## Ni₃PtO₂(BO₃)₂ (C2/m, #12), at 600 K
r²SCAN+U results
upper cut-off frequency enclosing 50% of the integrated spectral thermal conductivity κ(ω): 82 cm^-1
upper cut-off frequency enclosing 90% of the integrated spectral thermal conductivity κ(ω): 192 cm^-1

## Zn₃ScGaO₆ (R3m, #160), at 600 K
DFT (r2SCAN) results
upper cut-off frequency enclosing 50% of the integrated spectral thermal conductivity κ(ω): 78 cm^-1
upper cut-off frequency enclosing 90% of the integrated spectral thermal conductivity κ(ω): 207 cm^-1

## CaMg3O4 (Pmmm), at 600 K
DFT (r2SCAN) results
upper cut-off frequency enclosing 50% of the integrated spectral thermal conductivity κ(ω): 112 cm^-1
upper cut-off frequency enclosing 90% of the integrated spectral thermal conductivity κ(ω): 391 cm^-1

## δ-GaSe, at 600 K
r²SCAN+rVV10 results
upper cut-off frequency enclosing 50% of the integrated spectral thermal conductivity κ(ω): 53 cm^-1
upper cut-off frequency enclosing 90% of the integrated spectral thermal conductivity κ(ω): 102 cm^-1

## Mg₂ZnAs₂ (P3m1, #156), at 300 K
DFT (r2SCAN) results
upper cut-off frequency enclosing 50% of the integrated spectral thermal conductivity κ(ω): 57 cm^-1
upper cut-off frequency enclosing 90% of the integrated spectral thermal conductivity κ(ω): 123 cm^-1

## La₄O₄SeS₂ (Amm2, #38), at 300 K
DFT (r2SCAN) results
upper cut-off frequency enclosing 50% of the integrated spectral thermal conductivity κ(ω): 55 cm^-1
upper cut-off frequency enclosing 90% of the integrated spectral thermal conductivity κ(ω): 141 cm^-1

## CuInTeS (I2₁2₁2₁, #24), at 300 K
r²SCAN+rVV10 results
upper cut-off frequency enclosing 50% of the integrated spectral thermal conductivity κ(ω): 32 cm^-1
upper cut-off frequency enclosing 90% of the integrated spectral thermal conductivity κ(ω): 62 cm^-1

## Ca₅In₂P₆ (Pbam, #55), at 600 K
DFT (r2SCAN) results
upper cut-off frequency enclosing 50% of the integrated spectral thermal conductivity κ(ω): 47 cm^-1
upper cut-off frequency enclosing 90% of the integrated spectral thermal conductivity κ(ω): 148 cm^-1